DFT results

| formula | system | functional | remark | thermodynamic charge transition level ε(+2/+1) referenced to the In0.5Ga0.5As valence band maximum [eV] | thermodynamic charge transition level ε(+1/0) referenced to the In0.5Ga0.5As valence band maximum [eV] |
|---|---|---|---|---|---|
| (V_As + H) near the interface of cation-terminated In0.5Ga0.5As(001) with overlying Al2O3 | d = 4.9 Å into In0.5Ga0.5As, measured from interface 1 (Al2O3 on the upper, cation-terminated (001) face of In0.5Ga0.5As) | r2SCAN | one site in one model; one charge is only metastable; the same calculation in HSE06 missed its lab check | 0.24 | -0.21 |